low-density a-InGaZnO<sub>4</sub> model with ρ = 5.53 g·cm⁻³, Zn atom (with a share of the trapped electrons; neighbours O at 1.95, 2.23 and 2.27 Å; nearest metal Ga at 2.40 Å; 1.78 Å from the defect) at an O vacancy with one H 2.7 Å away (charge -1; as H on metal; the missing O was bonded to 1 Ga and 2 Zn; the metals nearest to the vacant site are Ga at 1.4 Å, Zn at 1.8 Å, Ga at 2.9 Å, Zn at 3.4 Å and Ga at 3.7 Å)
functional: r2SCAN ΔSCF
remark: not checked against measurements; a learned potential made the glass; metals trap two of the electrons, and in HSE06 such forms are almost never as stable as charge +1; without the cell's charged background, about 0.2 eV higher per unit of positive charge
core-level Zn 2p binding-energy shift (relative to its element's mean in the defect-free film): 0.07 eV

Al diffusion along the Ir Σ5(001) twist GB (fcc)
functional: DFT (r2SCAN)
remark: this method missed its lab check
segregation energy from its most stable site in bulk Ir (negative if bound): -0.20 eV

α-cristobalite SiO<sub>2</sub>(101) at a single-silanol coverage of 4.9 groups/nm², etch step (*CH2)SiF3 + HCl(g) → *CH3 + SiClF3(g) (HCl breaking the last Si-C back bond), simulation cell of 1.63 nm²
functional: transition-state theory on r2SCAN+rVV10
remark: this method missed its lab check on barriers
log10 of the rate of crossing the barrier in s⁻¹ (from the gas at 1 Torr, per free site, 25 °C): -24.9
log10 of the rate of crossing the barrier in s⁻¹ (from the gas at 1 Torr, per free site, 250 °C): -13.3
log10 of the rate of crossing the barrier in s⁻¹ (from the gas at 1 Torr, per free site, 600 °C): -7.1
log10 of the rate constant of crossing the barrier in s⁻¹ (from the adsorbed state, 25 °C): -22.1
log10 of the rate constant of crossing the barrier in s⁻¹ (from the adsorbed state, 250 °C): -7.6
log10 of the rate constant of crossing the barrier in s⁻¹ (from the adsorbed state, 600 °C): 0.0

w-aluminum nitride, Ti at the Al position next to the H interstitial, charge state +1, total spin 1/2, point group approx. Cs
functional: hybrid DFT (HSE06)
remark: this charge is never the stable one
net spin on all the Al atoms: 0.04 electrons
net spin on all the H atoms: 0.01 electrons
net spin on all the N atoms: 0.07 electrons
net spin on all the Ti atoms: 0.88 electrons

hydroxylated α-Al<sub>2</sub>O<sub>3</sub>(0001), with 15.3 bridging OH per nm², reaction O-H* + O-Ta(NtBu)(NEt2)2* → (O)2Ta(NtBu)(NEt2)* + HNEt2 (later ligand exchange; following O-H* + Ta(NtBu)(NEt2)3 → O-Ta(NtBu)(NEt2)2* + HNEt2; the grafted Ta is bonded to one O and two OH of the surface), in-plane supercell area of 1.37 nm²
functional: rev-vdW-DF2//r2SCAN+rVV10
remark: not checked against measurements
reaction energy (to the separated products): 1.72 eV
reaction energy (to the separated products, at the best site found): 0.15 eV
reaction energy (to the adsorbed products, before desorption): -0.04 eV
desorption energy of the gaseous product: 1.76 eV

a-InGaO (In:Ga = 3:1), O atom (bonded to 3 In at 2.00 to 2.13 Å), melt-quench model no. 6, without defects
functional: DFT (r2SCAN)
remark: such values missed their lab check; a learned potential made the glass
quadrupole coupling C_Q of ¹⁷O: 4.92 MHz
field-gradient asymmetry η: 0.61

a-InGaO (In:Ga = 1:1), Ga atom (bonded to 4 O; 2.40 Å from the defect) at interstitial H (charge -1; as a hydroxyl; nearest metals Ga at 2.4 Å, In at 2.5 Å, In at 2.6 Å, Ga at 2.6 Å and Ga at 2.8 Å)
functional: DFT (r2SCAN)
remark: such values missed their lab check; a learned potential made the glass; it may ionize in a larger cell; metals trap two of the electrons, and in HSE06 such forms are almost never as stable as charge +1; includes a lasting rearrangement of the glass
quadrupole coupling C_Q of ⁷¹Ga: -9.2 MHz
field-gradient asymmetry η: 0.47

O<sub>3</sub> adsorption complex on clean Cu(110), coverage 0.93 per nm², reacted: split into 3 × O (on Cu), 2 O-O bonds opened
functional: vdW-DF2
remark: the same calculation in r2SCAN+rVV10 missed its lab check; other products may be lower
reactive adsorption energy from the gas (negative if exothermic): -6.95 eV

initially bare Cu<sub>2</sub>O(111) after substitution of 7.3 O per nm², each by 2 Cl, surface area of 1.24 nm² per cell
functional: r2SCAN+rVV10
remark: a rebuilt layer, which a real surface needn't reach
number of broken back bonds in the cell: 21

cubic Al<sub>2</sub>Ca intermetallic (Fd-3m), additional atom of calcium, on an Al site, having kicked out the Al atom
functional: DFT (r2SCAN)
relaxation volume (192-site supercell): 52.2 Å³
distance from the defect atom to the nearest Al atom: 2.99 Å

the reaction CHCC* → CH* + C2* on Sc/Si-terminated ScSi(010) (axes c < a < b)
functional: harmonic transition-state theory on rev-vdW-DF2
remark: this method missed its lab check on barriers
log10 of the forward rate constant in s⁻¹ (200 °C): -1.5
log10 of the forward rate constant in s⁻¹ (300 °C): 1.0
log10 of the forward rate constant in s⁻¹ (400 °C): 2.7
log10 of the backward rate constant in s⁻¹ (300 °C, per site at unit coverages): 3.1

Ag segregated at the Σ9 (221)[1-10] symmetric tilt grain boundary in fcc Rh, Rh substitutional site, 3.6 Å off the boundary plane, 1 solute/0.87 nm²
functional: DFT (r2SCAN)
remark: this method missed its lab check
segregation energy from a substitutional site in bulk Rh (negative if bound): -0.16 eV